Within r2SCAN, IrAgZn4 in C2/m is found to have a permittivity at 633 nm (ε1) of -7.5 and a permittivity at 633 nm (ε2) of 13.

CuAu5Ga4 in C2/m was studied in r2SCAN, where its permittivity at 633 nm (ε1) equals -18 and its permittivity at 633 nm (ε2) equals 20.

Within r2SCAN, La2RuIn3 in P63/mmc is found to have a permittivity at 633 nm (ε1) of 7.9 and a permittivity at 633 nm (ε2) of 26.

TiIrAl in P-62m was studied in r2SCAN, where its permittivity at 633 nm (ε1) equals 8.5 and its permittivity at 633 nm (ε2) equals 28.

Within r2SCAN, Y2B3C2 in Cmmm is found to have a permittivity at 633 nm (ε1) of 0.51 and a permittivity at 633 nm (ε2) of 8.0.

LaRhIr2Al4 in R-3m was studied in r2SCAN, where its permittivity at 633 nm (ε1) equals 1.5 and its permittivity at 633 nm (ε2) equals 15.

Within r2SCAN, Ag5Al4 in P-1 is found to have a permittivity at 633 nm (ε1) of -15 and a permittivity at 633 nm (ε2) of 31.

Within r2SCAN, LaMg4Pd in Pmma is found to have a permittivity at 633 nm (ε1) of -12 and a permittivity at 633 nm (ε2) of 17.

Pa2O4F in R-3m was studied in r2SCAN, where its permittivity at 633 nm (ε1) equals 3.8 and its permittivity at 633 nm (ε2) equals 0.24.

Within r2SCAN, ScMnC2 in P6_3/mmc is found to have a permittivity at 633 nm (ε1) of 9.6 and a permittivity at 633 nm (ε2) of 11.

La2CF in R-3m was studied in r2SCAN, where its permittivity at 633 nm (ε1) equals 3.2 and its permittivity at 633 nm (ε2) equals 4.1.

SrIrSb2 in Cmcm was studied in r2SCAN+rVV10, where its permittivity at 633 nm (ε1) equals 1.3 and its permittivity at 633 nm (ε2) equals 13.

Within r2SCAN, Sc3CSb in Pm-3m is found to have a permittivity at 633 nm (ε1) of 1.8 and a permittivity at 633 nm (ε2) of 8.7.

YScAl4 in F-43m was studied in r2SCAN, where its permittivity at 633 nm (ε1) equals 1.8 and its permittivity at 633 nm (ε2) equals 39.

Within r2SCAN+rVV10, Ba2NiSbN in P4/mmm is found to have a permittivity at 633 nm (ε1) of 5.4 and a permittivity at 633 nm (ε2) of 4.7.

Within r2SCAN, SrPt2Sb2 in C2/m is found to have a permittivity at 633 nm (ε1) of 0.57 and a permittivity at 633 nm (ε2) of 18.